Simulation summary

We ran HSE06 hybrid DFT on Ni on B's site in BN (F-43m) (charge +1, spin 1, about Cs symmetry, nucleus: B with 4 N at 1.55 to 1.57 Å, 2.58 Å from the atom with the most spin) (remark: in a test radical the isotropic part was over 25% off the all-electron value) and found that its ¹¹B Fermi contact term A_iso is -3.10 MHz and its ¹¹B anisotropic hyperfine constant b (A∥ = a + 2b) is 1.14 MHz.